With GFN1-xTB (tight binding), we obtain for Ga3AlN4 (No. 38) an average volume per atom of 12.8 Å3/atom.
Calculations on VNbC2 (No. 187) with MS2 yield an average volume per atom of 10.0 Å3/atom.